Calculated properties

When H2 adsorbed on O-bound tris(dimethylamido)molybdenum fragment from the reaction of Mo(NMe2)4 with surface O-H (byproduct HNMe2) on amorphous HfO2 having 6.7 OH per nm² (simulation cell cross-section 1.19 nm²) is calculated with rev-vdW-DF2//r2SCAN+rVV10 (remark: not checked against measurements; one patch of a glass that a learned potential made; the precursor's own reaction is doubtful), the molecular adsorption energy (negative if bound) is -0.09 eV.